{"formula": "C", "sg": "Fd-3m", "case": "Na on C's site, charge 0, spin 3/2, about Td symmetry, nucleus: C with 4 C at 1.52 to 1.54 Å, 3.67 Å from the atom with the most spin, mean of 12 alike", "xc": "r2SCAN on HSE06 geometries", "remark": "in a test radical the isotropic part was over 25% off the all-electron value", "A_iso(¹³C) [MHz]": 2.64, "dipolar ¹³C hyperfine coupling constant T (A∥ = a_iso + 2T) [MHz]": 0.53}
{"formula": "4H-SiC", "sg": "P63mc", "case": "vanadium (V, which isn't a vacancy) on Si's site next to interstitial C, 4H polytype, charge +2, spin 1/2, on the quasi-cubic site of Si, about Cs symmetry, nucleus: C with 2 C at 1.44 to 1.46 Å and 1 V at 1.78 Å, part of the defect, 1.78 Å from the atom with the most spin", "xc": "HSE06", "A_iso(¹³C) [MHz]": 20.1, "dipolar ¹³C hyperfine coupling constant T (A∥ = a_iso + 2T) [MHz]": 18.7, "Voronoi spin population of the atom [electrons]": 0.192, "s-orbital spin population in the atom's PAW sphere [electrons]": 0.006, "p-projected spin magnetization within the atom's PAW sphere [electrons]": 0.097}